Crystal & Symmetry & System & Theory & Remark & Result \\
\hline
Al₂Au₃Sr₃ & P2₁/m, No. 11 & substitutional silver impurity at the gold site (Ag_Au) (8-fold site), substituted fraction x = 1/12 & r²SCAN+SOC & - & electronic DOS in a window of about ±0.4 eV centered on the Fermi energy 0.547 states/eV per atom \\
Cu3SbSe4 & I-42m & Ti substituting for Sb, 1 in 4 & PBEsol & - & electronic DOS in a window of about ±0.4 eV centered on the Fermi energy 0.427 states/eV per atom \\
AgAu₅Sb & P4/mmm, No. 123 & neutral antimony monovacancy (V_Sb), supercell size: 28 atoms & r2SCAN & - & electronic DOS in a window of about ±0.4 eV centered on the Fermi energy 0.346 states/eV per atom \\
TaPd & P4/nmm & Pb substituting for Ta, 1 in 16 & r2SCAN & - & electronic DOS in a window of about ±0.4 eV centered on the Fermi energy 0.485 states/eV per atom \\
Sn₂AuCu₂Ag & C2/c, No. 15 & substitutional mercury impurity at the silver site (Hg_Ag), substituted fraction x = 1/6 & r2SCAN & - & electronic DOS in a window of about ±0.4 eV centered on the Fermi energy 0.317 states/eV per atom \\
Mo3VSe4Te4 & P3m1 & S substituting for Te (site 4 of 4), 8.33% S & rVV10 & doubtful: the moment doesn't fit the electron count, so bands are partly filled on this k-mesh & electronic DOS in a window of about ±0.4 eV centered on the Fermi energy 0.211 states/eV per atom; electron spin polarization in an energy window around EF -17.79 %; total spin moment ms of the cell 2.686 μB; highest spin magnetic moment among all atomic sites 0.868 μB \\
Ti3TaCoAl5 & P4mm & - & LDA & - & electronic DOS in a window of about ±0.4 eV centered on the Fermi energy 0.736 states/eV per atom \\
AuSnSb & P213 & S substituting for Sb, 1 in 8 & r2SCAN & - & electronic DOS in a window of about ±0.4 eV centered on the Fermi energy 0.355 states/eV per atom \\
Mo₃NbSe₆Te₂ & P1, No. 1 & substitutional bismuth impurity at the tellurium site (Bi_Te) (next to 1 Mo and 2 Nb), substituted fraction x = 1/4 & rev-vdW-DF2 & doubtful: the average over energy may be far from the value at the Fermi level itself, and can even change the other way & electronic DOS in a window of about ±0.4 eV centered on the Fermi energy 0.247 states/eV per atom \\
In₂AuLa₃Mg₃ & P31m, No. 157 & substitutional aluminum impurity at the indium site (Al_In), substituted fraction x = 1/12 & HSE12s & - & electronic DOS in a window of about ±0.4 eV centered on the Fermi energy 0.722 states/eV per atom \\
D019 Co₃Mo & P6₃/mmc, No. 194 & substitutional niobium impurity at the molybdenum site (Nb_Mo), substituted fraction x = 1/6 & HISS & - & electronic DOS in a window of about ±0.4 eV centered on the Fermi energy 0.410 states/eV per atom; electron spin polarization in an energy window around EF 9.16 %; total spin moment ms of the cell 35.25 μB; highest spin magnetic moment among all atomic sites 1.971 μB \\
SnRu₂Cr & R-3m, No. 166 & substitutional cadmium impurity at the tin site (Cd_Sn), substituted fraction x = 1/8 & r2SCAN & - & electronic DOS in a window of about ±0.4 eV centered on the Fermi energy 0.575 states/eV per atom; total spin moment ms of the cell 0.000 μB; highest spin magnetic moment among all atomic sites 2.626 μB \\
Hf₄SiN₂ & Cmcm, No. 63 & substitutional indium impurity at the silicon site (In_Si), substituted fraction x = 1/4 & rev-vdW-DF2 & - & electronic DOS in a window of about ±0.4 eV centered on the Fermi energy 0.377 states/eV per atom \\
Al₁₀NiMo & R-3, No. 148 & - & vdW-DF & - & electronic DOS in a window of about ±0.4 eV centered on the Fermi energy 0.497 states/eV per atom \\
ZnNiY₂ & Fm-3m, No. 225 & - & HSEsol & - & electronic DOS in a window of about ±0.4 eV centered on the Fermi energy 0.506 states/eV per atom; Hill shear modulus 34.74 GPa; polycrystalline Young's modulus (Hill) 90.89 GPa; second-order elastic constant C11 130.5 GPa; second-order elastic constant C12 53.23 GPa; second-order elastic constant C44 32.37 GPa \\
AlZr₆C₄ & P2₁/m, No. 11 & - & r2SCAN & - & electronic DOS in a window of about ±0.4 eV centered on the Fermi energy 0.339 states/eV per atom \\
CuAsSe & Pnma & Ge substituting for As, 1 in 8 & LDA & - & electronic DOS in a window of about ±0.4 eV centered on the Fermi energy 0.201 states/eV per atom \\
Ti₇HfC₄N₄ & R3m, No. 160 & substitutional iron impurity at the titanium site (Fe_Ti) (site 4 of 7), x_Fe = 4.76% & PBEsol & - & electronic DOS in a window of about ±0.4 eV centered on the Fermi energy 0.335 states/eV per atom; electron spin polarization in an energy window around EF -1.26 %; total spin moment ms of the cell 0.600 μB; highest spin magnetic moment among all atomic sites 0.527 μB \\
SnPt₆Co & P4/mmm, No. 123 & - & r2SCAN & - & electronic DOS in a window of about ±0.4 eV centered on the Fermi energy 0.674 states/eV per atom; highest spin magnetic moment among all atomic sites 2.422 μB \\
Ni₄YMg & F-43m, No. 216 & - & mBEEF & - & electronic DOS in a window of about ±0.4 eV centered on the Fermi energy 0.751 states/eV per atom \\
Zr₂Se & P6₃/mmc, No. 194 & - & r2SCAN & - & electronic DOS in a window of about ±0.4 eV centered on the Fermi energy 0.563 states/eV per atom \\
Pd2AgZn & Fm-3m & - & r²SCAN+SOC & - & electronic DOS in a window of about ±0.4 eV centered on the Fermi energy 0.221 states/eV per atom \\
Y2AgNi3Ge4 & C222 & - & HSEsol & - & electronic DOS in a window of about ±0.4 eV centered on the Fermi energy 0.330 states/eV per atom \\
Au₂Nb & I4/mmm, No. 139 & substitutional tungsten impurity at the niobium site (W_Nb), substituted fraction x = 1/9 & r2SCAN & - & electronic DOS in a window of about ±0.4 eV centered on the Fermi energy 0.634 states/eV per atom \\